We ran PBEsol on Zn₄Al₃GaAs₄O₄ [P1, #1] and found that its volume is 16.3 Å³ per atom.
We ran optB88-vdW on Zr₆Al₂GaC₃ [C2/m, #12] (-2% biaxial strain in the (001) plane) and found that its density of states within about 0.4 eV of the Fermi level is 0.433 states/eV per atom.
When NaGaGeO4 [I-4] is calculated with SevenNet-l3i5 (machine-learned potential), the lowest optical phonon at the zone centre (negative if imaginary) is 123.6 cm⁻¹.
We ran PBEsol on Ba2EuCaMg2 [I4/mmm] (remark: not the ground state; without LO-TO splitting) and found that its highest zone-center phonon frequency is 165 cm⁻¹.